First-principles data

When the etch step (*O)3SiF + CH3F(g) → (*O)2SiF2 + *OCH3 (CH3F breaking the Si-O back bond) on α-cristobalite SiO2(101) with 4.9 F per nm² (1.63 nm² cell) is calculated with r2SCAN+rVV10 (remark: not checked against measurements), the energy change on adsorption of the intact reactant (negative if bound) is -0.32 eV and the E_rxn (product minus isolated reactants) is 0.10 eV.